Simulation summary

Task: estimate the r2SCAN result for a recoiling O atom in InGaZnO4 (layered, Ga/Zn-ordered structure, axes b < a < c, bonded to 1 Ga and 3 In, 182-atom cell at 0 K, kicked along [-1 0.76 0.51], 20° from pointing at a bonded neighbour, on a line that passes 0.8 Å from the In atom 2.1 Å ahead, one trajectory after a recoil of 29.7 eV) (remark: not checked against measurements; may depend on the k-points and the cell's size).
Answer: stored energy of the relaxed damage 6.12 eV

Q: What does r2SCAN give for a Ga atom (bonded to 4 O; to 5 O without the defect; 2.27 Å from the defect) at an O vacancy holding one H (charge +1; as H on metal; the missing O was bonded to 3 Ga; nearest metals Ga at 1.9 Å, Ga at 2.3 Å, Ga at 2.7 Å, Ga at 2.9 Å and Ga at 2.9 Å) in amorphous indium gallium oxide with an atomic In:Ga ratio of 1:2 (remark: such values missed their lab check; a learned potential made the glass)?
A: The ⁷¹Ga quadrupolar coupling constant C_Q is 24.6 MHz and the electric field gradient asymmetry parameter is 0.41.

Task: estimate the r2SCAN result for an O atom (of a hydroxyl; neighbours Zn at 1.96 Å (which has 4 O), In at 2.18 Å (6 O); H at 0.979 Å; 0.98 Å from the defect) at interstitial H (charge +1; as a hydroxyl; nearest metals Zn at 2.4 Å, Zn at 2.5 Å, In at 2.6 Å, Zn at 2.6 Å and Zn at 3.0 Å) in amorphous indium zinc oxide with an atomic In:Zn ratio of 2:1 (remark: not checked against measurements; a learned potential made the glass; without the cell's charged background, about 0.2 eV higher per unit of positive charge; with the core hole its sign may differ).
Answer: initial-state ΔBE(O 1s) vs. the O mean in the defect-free film 0.64 eV and initial-state O 1s core-level shift (CLS) from the same atom's binding energy in the pristine structure 0.50 eV

Q: What does transition-state theory with Eckart tunneling on PBE0-D3(BJ)//ωB97X-D3(BJ) give for the gas-phase abstraction Ti(CH3CH(CH3)O)4 + H → Ti(CH3CH(CH2)O)(CH3CH(CH3)O)3 + H2 (remark: not checked against measurements)?
A: The log10 of the high-pressure-limit rate constant (cm³ molecule⁻¹ s⁻¹) at 100 °C is -14.6, the log10 of the high-pressure-limit rate constant (cm³ molecule⁻¹ s⁻¹) at 200 °C is -13.8, the log10 of the high-pressure-limit rate constant (cm³ molecule⁻¹ s⁻¹) at 300 °C is -13.2 and the log10 of the high-pressure-limit rate constant (cm³ molecule⁻¹ s⁻¹) at 400 °C is -12.8.

Q: What does ωB97X-D3(BJ) give for the gas-phase ligand exchange RuF5 + TiCl4 → RuClF4 + TiCl3F?
A: The length of the new ruthenium–chlorine bond in the first reaction product is 2.14 Å, the Ru-Cl Mayer BO (bond formed, product 1) is 1.23, the Hirshfeld charge of Ru in the first product is 0.91 e, the new Ti–F bond length in the second product is 1.73 Å, the MBO(Ti–F) for the new bond in the second product is 1.03 and the Ti Hirshfeld charge (product 2) is 0.52 e.

Task: estimate the rev-vdW-DF2 result for C₂H₄_ad → 2 CH₂_ad on Hf/N-terminated HfN(100) (remark: this method missed its lab check).
Answer: energy barrier for the surface reaction from the adsorbed initial state 1.60 eV and apparent activation energy relative to the gas-phase reactant 0.62 eV

Q: What does r2SCAN+rVV10 give for the reaction O-H* + In(acac)3 → O-In(acac)2* + Hacac (first ligand exchange) on hydroxylated α-Al₂O₃(0001), with 15.3 bridging OH per nm² (1.37 nm² surface cell)?
A: The new In-O bond length in the product is 2.06 Å.

Q: What does HSE06 on r2SCAN geometries give for an O atom (bonded to 1 In, 2 Ga and 1 Zn at 1.90 to 2.47 Å) in amorphous In-Ga-Zn oxide (In:Ga:Zn = 2:3:1) (defect-free, quenched sample 8) (remark: such values missed their lab check; a learned potential made the glass)?
A: The ¹⁷O QCC (C_Q) is 6.28 MHz.

Task: estimate the ωB97X-D3(BJ) result for the gas-phase protolysis Cu(acac)2 + HN(CH3)2 → Cu(N(CH3)2)(acac) + Hacac (Hacac: acetylacetone (enol), acac: acetylacetonate).
Answer: length of the new copper–nitrogen bond in the first reaction product 1.81 Å, Cu-N Mayer BO (bond formed, product 1) 1.02, Hirshfeld charge of Cu in the first product 0.49 e, new H–O bond length in the second product 1.01 Å and MBO(H–O) for the new bond in the second product 0.86

Q: What does r2SCAN give for an In atom (bonded to 6 O; to 5 O without the defect; 3.92 Å from the defect) at an O vacancy (charge +2; the missing O was bonded to 2 In and 1 Ga; nearest metals Ga at 2.0 Å, In at 2.3 Å, In at 2.5 Å, Ga at 2.7 Å and In at 3.0 Å) in amorphous indium gallium oxide with an atomic In:Ga ratio of 2:1 (remark: not checked against measurements; a learned potential made the glass; without the cell's charged background, about 0.2 eV higher per unit of positive charge; with the core hole its sign may differ)?
A: The initial-state ΔBE(In 1s) vs. the In mean in the defect-free film is -0.03 eV and the initial-state In 1s core-level shift (CLS) from the same atom's binding energy in the pristine structure is -0.25 eV.

Q: What does DD-r2SCAN give for Sb on Y's site in cubic Y2O3 [Ia-3] (on the Y site with 6 O neighbours at a mean 2.28 Å, net spin 1 μB at charge -3 and 0 μB at charge -4) (remark: it has rearranged away from the named sites; one charge is never the lowest (negative U); the same atoms are lower as another defect; the host also self-traps holes; such values missed their lab check)?
A: The vertical optical emission energy, defect to valence band, charge -4 before capture is 4.77 eV.

Task: estimate the RPBE//rev-vdW-DF2 result for the reaction Al(C₂H₅)₃* → Al(C₂H₅)₂* + C₂H₅* on Al/Ni-terminated NiAl(110) precovered with 0.6 iPr-amd per nm² (1.64 nm² cell, iPr-amd: N,N'-diisopropylacetamidinate) (remark: the clean surface's cell may differ in width).
Answer: transition-state destabilisation relative to the clean surface, both energies referenced to the gas (positive = less stable) 0.15 eV

Task: estimate the r2SCAN+rVV10 result for a free-standing (111) film of 6 cation layers cut from polar orthorhombic (Pca21) Hf0.5Zr0.5O2 (polar axis c, Hf and Zr in alternate planes, with 1 × (OH⁻ added on the positive face and H⁺ added on the negative face), doped with 2 N for O and 1 O vacancy per 45 Å² cell, dopants in the middle layers) (remark: not checked against measurements).
Answer: mean doping-induced bond-vector change in cation layer 1 from the positive polar face 0.03 Å, mean doping-induced bond-vector change in cation layer 2 from the positive polar face 0.14 Å, mean doping-induced bond-vector change in cation layer 3 from the positive polar face 0.59 Å, mean doping-induced bond-vector change in cation layer 4 from the positive polar face 0.31 Å, mean doping-induced bond-vector change in cation layer 5 from the positive polar face 0.07 Å and mean doping-induced bond-vector change in cation layer 6 from the positive polar face 0.01 Å

Q: What does HSE06 give for an N vacancy with added O near the Al₂O₃/GaN(0001) interface (0.9 Å deep in GaN, interface 2, N-face (0001̄) GaN/Al₂O₃) (remark: one site in one model; not checked against measurements)?
A: The binding energy Eb referenced to an isolated O atom, positive for a bound state, with the defect charge unchanged at +1 is 7.58 eV, the binding energy Eb referenced to an isolated O atom, positive for a bound state, with the defect charge unchanged at -1 is 6.97 eV, the binding energy relative to an isolated O atom with the Fermi level at midgap of GaN (positive = bound) is 7.58 eV and the BE w.r.t. free O atom (positive = bound, EF at GaN CB edge) is 7.58 eV.

Task: estimate the r2SCAN+rVV10 result for WCl₅ on GaN(0001) terminated by a 3:1 mix of OH and H₂O on the top Ga atoms (associative (non-dissociative) adsorption at 0.95 nm⁻²) (remark: the slab has an unscreened polarization field; the surface is metastable, as it has a lower form; at best metastable, as a reacted form is lower in r2SCAN+rVV10; a bond of the surface opens).
Answer: adsorbate net charge from Bader analysis -0.33 e, vacuum energy level shift on adsorption 1.76 eV and absolute Hirshfeld spin moment of the adsorbate 1.01 μB

Q: What does r2SCAN on r2SCAN+rVV10 geometries give for a surface O atom (bonded to H and 5 Mg; donating 2 H bonds to O; level with the adsorbate-free surface's top heavy atom) beside reacted hexafluoroacetylacetone (enol) (split into C5HF6O2 (on Mg) and H (on O)) on MgO(100) (clean surface) (θ = 0.71 nm⁻²) (remark: other products may be lower)?
A: The Bader charge on O in the ground state is -1.56 e and the net Bader charge of the core-ionized oxygen atom, core-hole charge included is -0.96 e.